clean p(2×2)-reconstructed Si(100) surface with asymmetric dimers, band of the C-H stretch of CH2 bonded to C and N (the higher in wavenumber of 2 such; 2 modes per cell) at the reacting site after the step Hf(NEtMe)4 → Hf(NEtMe)3* + NEtMe*, simulation cell of 1.2 nm²; r2SCAN+rVV10 (remark: not checked against measurements; this method's intensities are noisy on Si and Ge, and weak ones by twofold or more; the product may have lower forms); per-cell infrared absorption intensity for light polarized normal to the surface: 7.3 km/mol